According to PBEsol, C14 Co2Ta has an average DOS within approximately ±0.4 eV of the Fermi level of 1.429 states/eV per atom. At the r²SCAN level, CNNbTa [R-3m, No. 166] (+1.2% uniaxial strain along [0001]) shows an average transverse strain of -0.315 %.